Calculated properties

1. K₂TeBr₄I₂ (space group I4/m, No. 87): DFT-PBEsol formation enthalpy -1.1 eV/atom
2. CdPtH6 (space group R-3): DFT-r2SCAN formation enthalpy 0.0 eV/atom
3. Zn₅CuPd₂ (space group I4/mmm, No. 139): r2SCAN+rVV10 formation enthalpy -0.3 eV/atom
4. NbZr₂CN (space group C2, No. 5): DFT-r2SCAN formation enthalpy -1.1 eV/atom
5. PTaO4 (space group Cm): vdW-DF-cx (remark: doubtful: it includes the strain energy of another functional's geometry) formation enthalpy -2.2 eV/atom
6. GaAlSc (space group I4/mmm, No. 139): DFT (LDA) formation enthalpy -0.6 eV/atom
7. AuAgBaF₆ (space group C2, No. 5): r2SCAN+D3(BJ)-ATM formation enthalpy -2.2 eV/atom
8. RhMgAgH₆ (space group F4̄3m, No. 216): MACE-MPA-0 (machine-learned potential) formation enthalpy -0.2 eV/atom
9. Sn₄Co (space group Ccce, No. 68): DFT-PBEsol formation enthalpy -0.1 eV/atom
10. VZnO₃ (space group Cmcm, No. 63): DFT-HSE06 formation enthalpy -2.2 eV/atom
11. TaTi₃C₂ (space group R3̄m, No. 166): DFT-r2SCAN formation enthalpy -0.7 eV/atom
12. AgAuMg₂ (space group Fm3̄m, No. 225): r2SCAN+SOC formation enthalpy -0.4 eV/atom
13. AlGaHf (space group P6̄m2, No. 187): PET-OMAD-S (machine-learned potential) formation enthalpy -0.4 eV/atom
14. BiLuBa₂O₆ (space group Fm3̄m, No. 225): DFT-HSE06 (remark: doubtful: it includes the strain energy of another functional's geometry) formation enthalpy -2.5 eV/atom
15. Hg₇S₅SeTe (space group R3m, No. 160): DFT-PBEsol formation enthalpy -0.1 eV/atom
16. TaTiBa₂O₆ (space group P4/mmm, No. 123): r2SCAN+D3(BJ) formation enthalpy -3.4 eV/atom
17. Ag2Al2SeS3 (space group C2): optB88-vdW formation enthalpy -0.9 eV/atom
18. ordered Sn₀.₄Si₀.₆ (space group R3̄m, No. 166): BEEF-vdW formation enthalpy 0.2 eV/atom
19. GaAgSc (space group P6̄m2, No. 187): AM05 formation enthalpy -0.5 eV/atom
20. Al₂Ga₃InP₆ (space group Pmm2, No. 25): DFT-PBEsol formation enthalpy -0.4 eV/atom
21. CoMoZrHf (space group P4mm, No. 99): DFT-r2SCAN formation enthalpy -0.2 eV/atom
22. In₄PtAgCa₂ (space group Amm2, No. 38): PET-OMat-S (machine-learned potential) formation enthalpy -0.5 eV/atom
23. AuSr₂Si (space group Amm2, No. 38): DFT-r2SCAN formation enthalpy -0.6 eV/atom
24. PbSnCd₂PSb₃ (space group P1, No. 1): DFT-HSE06 formation enthalpy 0.0 eV/atom